Q: What does r²SCAN give for LaNi<sub>3</sub> (R-3m, no. 166)?
A: The calculated band gap is 0.00 eV.

Task: estimate the r²SCAN result for LuLa4Sc3Si4 (C2/m).
Answer: density of states within about 0.4 eV of the Fermi level 0.977 states/eV per atom